Simulation summary

According to DFT-HSE06, rhombohedral CrSiSe₃ (R-3, #148) has a computed E_g of 2.06 eV.
At the r²SCAN+rVV10 level, cubic In₄SnS₄ (Pa-3, #205) shows a computed E_g of 1.78 eV.